Computed values

Formula & Space group & Case & Method & Remark & Result & expt. \\
\hline
FeAl$_6$Ge$_2$ & P31m, No. 157 & Si$_{\mathrm{Ge}}$, 1 in 12 & r²SCAN & doubtful: the cells may differ in a second way, such as a distortion that only some of them made, so their differences needn't come from the stated change & density of electronic states g(E) within roughly 0.4 eV on either side of the Fermi level 0.260 states/eV per atom & - \\
Ba2CuO3 & Immm & Hf substituting for Ba, 1 in 10 & AM05 & doubtful: it includes the strain energy of another functional's geometry & substitution energy E$_{sub}$ -2.04 eV & - \\
Ta$_4$Ir(100) slab & I4/m, No. 87 & 3.6 Å film & r²SCAN & doubtful & density of electronic states g(E) within roughly 0.2 eV on either side of the Fermi level 0.875 states/eV per atom & - \\
Sr$_3$Rh$_4$Zn$_2$ & C2/m, No. 12 & - & PET-OMAD-S (machine-learned potential) & - & frequency of the lowest Γ-point optical mode (negative values denote imaginary frequencies) 62.25 1/cm & - \\
Zr2AlSi2 & Immm & (100) surface, 3.9 Å film & r2SCAN+SOC & - & calculated bandgap energy 0.00 eV & - \\
Zr6MnSi2 & P-62m & - & r²SCAN & - & density of electronic states g(E) within roughly 0.4 eV on either side of the Fermi level 1.022 states/eV per atom & - \\
CsO & Cmce & P substituting for O, 1 in 16 & PBEsol & doubtful & calculated largest energy gap near the Fermi level 0.929 eV & - \\
Cs$_2$PtF$_6$(11-20) slab & P-3m1, No. 164 & 6.2 Å film & PBEsol & - & electron affinity 3.21 eV & - \\
Mg$_2$RhCoSb$_2$ & Ibam, No. 72 & - & HISS & - & density of electronic states g(E) within roughly 0.4 eV on either side of the Fermi level 0.218 states/eV per atom; spin polarization P close to the Fermi level -5.08 %; largest local magnetic moment (spin contribution) 1.884 Bohr magnetons & - \\
Pt$_2$BiSe$_3$ & R-3m, No. 166 & neutral V$_{\mathrm{Pt}}$ (6-fold site), 48-atom cell & GAM & - & density of electronic states g(E) within roughly 0.4 eV on either side of the Fermi level 0.386 states/eV per atom & - \\
MgZn3SeTe3 & Cm & neutral Se-on-Te antisite (next to 2 Mg and 2 Zn), 32-atom cell & r2SCANh & - & calculated largest energy gap near the Fermi level 2.049 eV; calculated HOMO-LUMO energy gap ΔE$_{HL}$ 2.049 eV & - \\
ThOHCl & R-3m, No. 166 & neutral V$_{\mathrm{O}}$, 32-atom cell & optPBE-vdW & - & calculated largest energy gap near the Fermi level 2.777 eV; calculated HOMO-LUMO energy gap ΔE$_{HL}$ 0.667 eV & - \\
Mg$_2$ZrPt$_3$ & P-3m1, No. 164 & - & OFR2 & - & density of electronic states g(E) within roughly 0.4 eV on either side of the Fermi level 0.484 states/eV per atom & - \\
Ir$_8$Rh$_2$Co & C2/m, No. 12 & - & PBEsol+DMFT & - & maximum dynamically screened moment of a d shell in the paramagnetic state 0.484 Bohr magnetons; maximum short-time (τ = 0) d-shell moment 1.585 Bohr magnetons; quasiparticle mass enhancement 1.165 & - \\
Rh2Pd7 & P-31m & neutral Pd-on-Rh antisite, 27-atom cell, Pd-rich & r²SCAN & - & E$_{form}$ 0.10 eV & - \\
ScInGaN$_3$ & C2/m, No. 12 & Al$_{\mathrm{Ga}}$ (site 1 of 2), 1 in 4 & r2SCAN+D3(BJ)-ATM & - & substitution energy E$_{sub}$ -2.10 eV & - \\
RhIrAl$_4$ & P4/mmm, No. 123 & Ru$_{\mathrm{Rh}}$, 1 in 4 & PBEsol & - & substitution energy E$_{sub}$ 0.51 eV & - \\
FeCo$_4$Ni(11-20) slab & P3m1, No. 156 & 3.7 Å film & r²SCAN & doubtful: the cells may differ in a second way, such as a distortion that only some of them made, so their differences needn't come from the stated change & density of electronic states g(E) within roughly 0.2 eV on either side of the Fermi level 0.784 states/eV per atom; spin polarization P close to the Fermi level -71.61 % & - \\
Cd$_2$AlBiO$_6$ & R3, No. 146 & Zn$_{\mathrm{Cd}}$ (site 2 of 2), 1 in 8 & HSE06 & - & calculated HOMO-LUMO energy gap ΔE$_{HL}$ 2.370 eV & - \\
BaAg$_2$SnS$_2$Se$_2$(100) slab & C2, No. 5 & 8.2 Å film & r²SCAN & - & calculated min. direct gap 1.539 eV & - \\
Y$_2$AgNi$_3$Ge$_4$ & C222, No. 21 & - & PBEsol & - & density of electronic states g(E) within roughly 0.4 eV on either side of the Fermi level 0.478 states/eV per atom & - \\
CdAs2 & P21/c & (001) surface, 8.2 Å film & PET-OMAD-S (machine-learned potential) & - & surface formation energy 0.38 J/m2 & - \\
Li$_{10}$CuAgO$_8$ & C2/m, No. 12 & - & N12-SX & doubtful: it includes the strain energy of another functional's geometry & ΔE$_{mix}$ vs. C2/m Li$_5$CuO$_4$ and C2/m Li$_5$AgO$_4$ 3.063 meV per atom & - \\
Hf$_4$Pd$_2$Ag$_5$Au & I4mm, No. 107 & - & r²SCAN & - & crystallographic density D$_x$ 12.88 g/cm3; mean nearest-neighbor separation 2.826 Å; a-axis lattice constant 4.945 Å; unit-cell edge length c 17.54 Å; average distance between Au and its 10 nearest neighbours 2.897 Å; average distance between Ag and its 10 nearest neighbours 2.891 Å & - \\
K2NiF4-type Ca$_2$SiO$_4$ & - & Ti$_{\mathrm{Ca}}$, 1 in 10 & r²SCAN & doubtful: the run may have ended in a false, metastable or unconverged electronic or spin state & substitution energy E$_{sub}$ 3.51 eV & - \\
AuBi2Sb & R-3m & (11-20) surface, 10.7 Å film & r2SCAN+SOC & doubtful & density of electronic states g(E) within roughly 0.2 eV on either side of the Fermi level 0.383 states/eV per atom & - \\
La$_2$Y$_3$ScTe$_6$ & P-1, No. 2 & neutral La$_{\mathrm{Y}}$ (site 1 of 2), 36-atom cell, from the pure elements & MACE-MPA-0 (machine-learned potential) & - & E$_{form}$ -0.59 eV & - \\
chalcopyrite CdSnP$_2$ & - & - & r2SCAN+D3(BJ)-ATM & - & calculated largest energy gap near the Fermi level 0.838 eV; calculated HOMO-LUMO energy gap ΔE$_{HL}$ 0.838 eV & band gap 1.17 eV (chalcopyrite, direct, lowest interband transition A) \\
AcBr$_2$I(010) slab & Cmcm, No. 63 & 12.2 Å film & HISS & - & ionisation energy 7.58 eV & - \\
ZnCd5Se3Te2S & Pm & - & PBEsol & - & transverse wave speed c$_T$ in a polycrystalline solid 1.704 km s⁻¹; Debye temperature from elastic constants 186.9 K & - \\
AgHgPS4 & Pc & - & r²SCAN & - & a-axis lattice constant 6.319 Å; cell length b 6.487 Å; unit-cell edge length c 9.835 Å & - \\
BaRa$_3$Te$_4$ & Pm-3m, No. 221 & - & PBEsol & - & bulk modulus B$_0$ 31 GPa & - \\